First-principles data

Task: estimate the SCAN result for the (001) facet of rock-salt lead monotelluride (19.3 Å film).
Answer: VBM depth below vacuum 4.68 eV
Experiment gives PbTe (Fm-3m) an ionisation energy of 5 eV (photoemission threshold).

Task: estimate the hybrid DFT (HSE06) result for neutral antisite molybdenum on the selenium sublattice (site 1 of 4) in WMo₃Se₈ (No. 25) (24-atom cell) (remark: doubtful).
Answer: total spin magnetic moment of the cell 2 μB

Q: What does hybrid DFT (HSE06) give for a free-standing 2D crystal of manganous bromide (MnBr₂)?
A: The VBM depth below vacuum is 7.31 eV.

Task: estimate the DFT-PBEsol result for the (010) facet of FeCoNi (No. 44) (7.0 Å film).
Answer: surface energy 2.76 J m-2